formula	symmetry	case	method	remark	result	experimental value
monoclinic ordered Hf0.5Zr0.5STe	P2/m, monoclinic	2D form, 1 monolayer	r2SCAN+D3(BJ)	-	mean distance to the nearest neighbour 2.657 Å; height between the outermost atoms 3.760 Å; lattice constant a 3.799 Å; lattice constant b 6.576 Å	-
tetragonal Nb6MoRu	I4/mmm, tetragonal	-	optB86b-vdW	-	density of states within about 0.4 eV of the Fermi level 0.738 states/eV per atom	-
tetragonal Co4PdAl5(101)	P4/mmm, tetragonal	5.5 Å thick	PBEsol	doubtful: the differences between the cells may be largely numerical noise or rounding	work function 4.17 eV	-
monoclinic ordered In0.2Al0.8As0.6Sb0.4(100)	C2, monoclinic	14.1 Å thick	HSE06	-	calculated smallest direct gap 1.034 eV	-
cubic Nb3Zn	Pm-3n, cubic	mercury-for-zinc substitution (Hg_Zn), site fraction 1/8	r2SCAN	-	lattice constant a 5.165 Å; mean distance from the doped site to its 12 nearest neighbours 2.961 Å; change in volume per atom 1.012 %	-
trigonal LaAgSeSO8	P3m1, trigonal	-	PBEsol	-	median energy of the optical transitions 8.910 eV	-
rhombohedral ordered Ga0.125Al0.875As0.5Sb0.5	R3m, rhombohedral	sulfur-for-antimony substitution (S_Sb) (site 2 of 4), site fraction 1/12	PET-OMAD-S (machine-learned potential)	-	substitution energy -0.79 eV	-
orthorhombic TlCdBr3(001)	Pnma, orthorhombic	22.8 Å thick	PBEsol	-	surface energy 0.10 J/m2	-
MgPd14In	P4/mmm	neutral In-on-Pd antisite (site 4 of 5), 32-atom cell	HISS	-	density of states within about 0.4 eV of the Fermi level 0.587 states/eV per atom	-
monoclinic SnSe3(100)	P2_1/m, monoclinic	5.6 Å thick	r2SCAN	-	surface energy 0.09 J/m2	-
orthorhombic MgSO4	Pmn2_1, orthorhombic	neutral missing oxygen atom (v_O) (site 1 of 3), supercell of 24 atoms	HISS	-	calculated widest gap near the Fermi level 8.083 eV; calculated gap between filled and empty levels 8.083 eV	-
Gd2S3-type Y2O3(001)	-	19.2 Å thick	PBEsol	-	electron affinity 1.56 eV	Y2O3 (Ia-3): electron affinity 1.84 eV
TiSiO4	P63mc	-	r2SCAN	-	mean electron effective mass 2.95 m_e	-
tetragonal Cs5HF4	I4/m, tetragonal	-	PET-MAD-S 1.6 (machine-learned potential)	-	shear modulus (Hill average) 10.88 GPa; Young's modulus (Hill average) 27.70 GPa; elastic constant C11 41.55 GPa; elastic constant C12 12.25 GPa; elastic constant C13 7.90 GPa; elastic constant C33 44.11 GPa	-
tetragonal Ti5IrGa2(100)	I4/mmm, tetragonal	9.0 Å thick	MS1	-	work function 4.50 eV	-
rhombohedral SrSnHf2O6	R3, rhombohedral	-	SCAN+rVV10	-	calculated widest gap near the Fermi level 3.451 eV; calculated gap between filled and empty levels 3.451 eV	-
monoclinic Fe3Pt2Pd	P2/m, monoclinic	-	PBEsol+SOC	-	net magnetic moment 1.60 μB/atom	-
hexagonal Mg3BN3	P6_3/m, hexagonal	-	DD-PBE0	-	calculated widest gap near the Fermi level 3.499 eV; calculated gap between filled and empty levels 3.499 eV	-
hexagonal Mg3Ir2RhIn3(10-10)	P-62m, hexagonal	13.2 Å thick	SevenNet-0 (machine-learned potential)	-	surface energy 1.06 J/m2	-
rhombohedral LiLuTe2(11-20)	R-3m, rhombohedral	18.9 Å thick	PBEsol	-	electron affinity 3.89 eV	-
CsCl-type LuCd	Pm-3m	(110) surface, 7.7 Å film	HSE06	doubtful: it includes the strain energy of another functional's geometry	surface energy 1.10 J/m2	-
Sc3Se2	Pnma	In substituting for Sc (site 2 of 3), 1 in 24	HSE06	doubtful: it includes the strain energy of another functional's geometry	substitution energy 1.68 eV	-
monoclinic CuNiO2	C2/m, monoclinic	-	PBEsol	-	density of states within about 0.2 eV of the Fermi level 0.312 states/eV per atom; mean Fermi velocity 2.469 10⁵ m/s; spin polarisation near the Fermi level 83.16 %; largest spin moment on one atom 1.098 μB	-
LuLaO2	R-3m	(11-20) surface, 5.1 Å film	SG4	doubtful: it includes the strain energy of another functional's geometry	surface energy 1.58 J/m2	-
orthorhombic Cs2TaBr2Cl2I2	Fmmm, orthorhombic	-	PBEsol	-	bulk modulus 11 GPa	-
tetragonal Ag6ZnGa	P4/mmm, tetragonal	cadmium-for-gallium substitution (Cd_Ga), site fraction 1/4	r2SCAN	-	density of states within about 0.4 eV of the Fermi level 0.281 states/eV per atom	-
hexagonal Mg3PdAl3Ge2	P-62m, hexagonal	-	HISS	-	density of states within about 0.4 eV of the Fermi level 0.183 states/eV per atom	-
trigonal K2Mg2Si2O7	P-31m, trigonal	neutral missing silicon atom (v_Si), 39-atom cell, chemical potentials of the pure elements	optB86b-vdW	doubtful: it includes the strain energy of another functional's geometry	formation energy 14.37 eV	-
MgTiAu4	P4/mmm	(110) surface, 9.6 Å film	MS1	-	work function 4.51 eV	-
monoclinic Ti2MnTe6	C2/m, monoclinic	2D form, 1 monolayer	r2SCAN+rVV10	-	formation energy -0.59 eV/atom	-
hexagonal VNbCSn	P-6m2, hexagonal	-	r2SCAN	-	formation energy -0.45 eV/atom	-
rhombohedral Ag2TeI6	R-3, rhombohedral	-	rVV10	-	elastic constant C33 27.74 GPa; elastic constant C44 7.74 GPa; Poisson's ratio (Hill average) 0.332	-